BaCs2Sb2Sr (Pccm, orthorhombic), 1/1 superlattice by DFT (r2SCAN) -> electron effective mass 0.27 electron masses
HfZrO4 (P21), 4 + 4 superlattice by hybrid DFT (HSE06) -> electron effective mass 1.21 electron masses